Crystal; System; Method; Remark; Quadrupole coupling C_Q of ¹⁷O [MHz]
amorphous InGaZnO₄ with a low mass density of 5.24 g cm⁻³; O atom (bonded to 3 In and 1 Zn at 2.06 to 2.27 Å), defect-free quenched configuration #5; LAK on r2SCAN geometries; "such values missed their lab check; a learned potential made the glass"; 3.43